Calculated properties

According to PET-OMat-S (machine-learned potential), AgScO2 (R-3m) (remark: without LO-TO splitting) has an ω_max(Γ) of 536 cm⁻¹.